DFT results

| compound | space group | functional | remark | formation enthalpy [eV per atom] |
|---|---|---|---|---|
| Mg3PtAl3Ge2 | P-62m | PBEsol | - | -0.5 |
| titanium tungsten nitride (TiWN) | Imma | r²SCAN+SOC | - | -0.8 |
| GaPSiSe | P3m1 | PBEsol+D3(BJ) | - | -0.3 |
| cadmium zinc tungsten sulfide (CdZn3W4S16) | P2 | AM05 | doubtful: it includes the strain energy of another functional's geometry | -0.4 |
| Ba3CoN2O | P4/mmm | r²SCAN | - | -1.2 |
| CaSnSe2 | P4/mmm | PET-MAD-S 1.6 (machine-learned potential) | - | -1.4 |
| BaIn2S2Se2 | Cccm | MACE-MPA-0 (machine-learned potential) | - | -1.1 |
| intermetallic Au2SnIn | Fm-3m | r²SCAN | - | 0.0 |
| scandium yttrium nitride (ScYN2) | Pmmn | SCAN | doubtful: it includes the strain energy of another functional's geometry | -2.1 |
| Sr2SnO2SeS | Cm | PBEsol | - | -2.0 |
| Na4HCl2Br | P2/m | r²SCAN | - | -1.5 |
| OsPdBi | F-43m | r²SCAN+SOC | - | 0.9 |
| intermetallic ZrRhAu2 | P4/mmm | r²SCAN | - | -0.5 |
| lutetium scandium indium nitride (LuSc2InN4) | P4/mmm | PBEsol | - | -1.4 |
| LiRh2Al | Fm-3m | RPA@PBEsol | doubtful: it includes the strain energy of another functional's geometry | -0.6 |
| intermetallic SrAg2Zn | R-3m | HSE06 | - | -0.2 |
| intermetallic Mg2NiPd | Fm-3m | vdW-DF-C09 | - | -0.4 |
| lead germanide (PbGe5) | Imm2 | HSE06 | - | 0.1 |
| YScO3 | Pnma | r²SCAN | - | -3.9 |
| yttrium gold silicide (YAuSi) | P-62m | PET-OMat-S (machine-learned potential) | - | -0.8 |
| gold tin antimonide (Au6SnSb) | Fm-3m | mBEEF | - | 0.0 |
| intermetallic SrZnAg | P-6m2 | HSE06 | doubtful: it includes the strain energy of another functional's geometry | -0.2 |
| intermetallic Ti2AgNiAl2 | P-6m2 | HSE06 | doubtful: it includes the strain energy of another functional's geometry | -0.3 |
| antiperovskite Sr3PbO | Pm-3m | r²SCAN | - | -1.7 |
| hafnium gallium carbide (Hf2GaC) | P63/mmc | HSE06 | - | -0.9 |
| intermetallic Zr4RuPd | P4/mmm | PBEsol | - | -0.5 |
| Bi4P2Se3 | P-3m1 | PBEsol+D3(BJ) | - | -0.2 |
| intermetallic ScTiIr2 | Cmmm | optB88-vdW | - | -1.0 |
| calcium cobalt fluoride (CaCoF6) | R-3m | r²SCAN+rVV10 | - | -2.7 |
| Ru2GaAl | P4/mmm | HSE06 | doubtful: it includes the strain energy of another functional's geometry | -0.6 |
| Ag6N2O6SeS | R3 | AM05 | - | -0.1 |
| W2SnS3Se3 | Cm | LDA | doubtful: it includes the strain energy of another functional's geometry | -0.5 |